Compound	Symmetry	Method	Electron effective mass [m_e]
GeSi5N8	Pm, No. 6	GFN1-xTB (tight binding)	0.88